{"formula": "vacuum-separated HfO2 (011) slab containing 8 cation planes and constructed from the non-centrosymmetric orthorhombic structure (space group Pca2_1)", "case": "polar axis c, at +3% biaxial strain, with 1 × (OH⁻ added on the positive face and H⁺ added on the negative face) per 39 Å² cell", "xc": "r²SCAN+rVV10", "remark": "not checked against measurements", "Δd_7,8/d_bulk (cation layers counted from the positive-polarization face) [%]": -13.4}
{"formula": "substrate-free ZrO2 film 8 cation layers thick, cut parallel to the (101) plane of the tetragonal P42/nmc crystal", "case": "indexed on a 3.6 × 3.6 × 5.2 Å cell, with 4 × (O replaced by 2 F) on each face per 45 Å² cell", "xc": "r²SCAN+rVV10", "remark": "not checked against measurements; it may have no barrier to the lower form; only metastable", "interlayer relaxation between cation layers 7 and 8 relative to the bulk (numbered from the surface with the higher vacuum level) [%]": 5.4}
{"formula": "slab model of the monoclinic Hf0.5Zr0.5O2 (011) surface (P21/c, free-standing, 8 cation layers)", "case": "Hf and Zr in alternate planes, with 1 × (O replaced by 2 F) on each face per 38 Å² cell", "xc": "r²SCAN+rVV10", "remark": "not checked against measurements", "interlayer relaxation between cation layers 7 and 8 relative to the bulk (numbered from the surface with the higher vacuum level) [%]": -7.3}